At the rVV10 level, C3H7SbO2 in P-1, #2 shows a calculated minimum direct band gap of 3.455 eV.
According to PBEsol, LiF2H in R-3m, #166 (biaxially strained by +1.5% in the (11-20) plane) has a V/N of 8.6 Å3/atom.
At the PET-OMat-S (machine-learned potential) level, Li3InSc8Ni4 in I4/mmm, #139 shows a formation energy from the elements of -0.29 eV/atom.
According to HSE06, Pb3SnHgS5 in R3m, #160 has a formation energy from the elements of -0.39 eV/atom.